Simulation summary

Ag2Os2Cr3 [I4/mmm]
functional: r2SCAN meta-GGA
volume: 15 Å³ per atom

Sn2In3Cu3Pt2Hf5 [Cm]
functional: r2SCAN meta-GGA
shear modulus: 70 GPa
Young's modulus: 178 GPa

Ga3SbAs2 [Cmc2_1]
functional: r2SCAN meta-GGA
net magnetic moment: 0.0 μB per atom

PbZn6Pd7F42 [R-3]
functional: r²SCAN0
formation energy: -1.9 eV per atom

Zr3C(01-12) [P-3m1]
functional: r²SCAN+rVV10
surface energy: 1.8 J/m²

Cr2V(110) [I4/mmm], slab: large
functional: r2SCAN meta-GGA
adsorption energy of Cl by r2SCAN: -2.55 eV
adsorption energy of OH by r2SCAN: -2.03 eV
adsorption energy of Cl less that of OH by r2SCAN: -0.52 eV

γ-diindium triselenide [P6_1]
functional: HSE06+D3
calculated least direct gap: 1.97 eV
calculated band gap with spin-orbit coupling: 1.88 eV
density: 5.62 g/cm³
energy above competing phases: -23 meV/atom
measured: band gap = 2.0 eV (γ, approximate), band gap = 1.81 eV (γ); In2Se3 (hexagonal): density = 5.8 g/cm³ (298 K)

Rh3Mg2Sb2 [R3m]
functional: r²SCAN+rVV10
bulk modulus: 137 GPa

AlCu4Ni4(301) [I4/mmm]
functional: r2SCAN meta-GGA
remark: on (301), O next to Al and Ni, H to Cu and Ni
energy of H2O's fragments side by side in r2SCAN: -1.25 eV

KLaPd2 [Pmmn]
functional: r2SCAN meta-GGA
bulk modulus: 22 GPa

ScAg3Hg2 [P21/m], (001) surface
functional: r2SCAN meta-GGA
work function: 4.3 eV

ordered GaTe0.5S0.5 [Pnnm]
functional: optB86b-vdW
density: 4.74 g/cm³
energy above competing phases: 35 meV/atom